Simulation summary

Task: estimate the DFT-PBEsol result for Zn₃Ag in P6̄m2, no. 187.
Answer: electrical resistivity at 300 K 6.0 μΩ-cm

Task: estimate the DFT-r2SCAN result for NbMoSi₂ in P3m1, no. 156 (same cell size and shape as NbMoAs₂) (remark: doubtful).
Answer: electrical resistivity at 300 K 96.5 μΩ-cm

Q: What does DFT-PBEsol give for BaAl2Sn2 in I4/mmm?
A: The electrical resistivity at 300 K is 38.0 μΩ-cm.

When Au (Fm-3m) is measured, the resistivity is 2.35 μΩ cm (DC).
Task: estimate the DFT-PBEsol result for gold in R3̄m, no. 166.
Answer: electrical resistivity at 300 K 2.9 μΩ-cm